DFT results

When Ge1 Ru1 W1 (space group F-43m) is calculated with hybrid DFT (HSE06), the calculated minimum direct band gap is 1.21 eV, the mass density is 11.94 g cm⁻³ and the E_hull (compound itself excluded from the hull) is 184 meV atom⁻¹.